Calculated properties

BeSn(PO4)2 (C2, no. 5) | DFT-r2SCAN | bulk modulus B 83 GPa
AsP (P3m1) | DFT-r2SCAN | modulus of rigidity 20 GPa | Young's modulus 46 GPa
Ta3V5O20 (P1, no. 1) | r2SCAN+U | bulk modulus B 56 GPa
CaSO4 (I41/amd, no. 141) | DFT-r2SCAN | calculated density 3.05 g/cc | E_hull (compound itself excluded from the hull) 16 meV/atom | atomization energy per atom 5.11 eV per atom [measured: CaSO4 (Cmcm): cohesive energy 2887.8 kJ/mol (298.15 K, enthalpy of atomisation at 298 K); CaSO4 (anhydrite, Cmcm): density 2.93 g/cm³ (given as specific gravity)]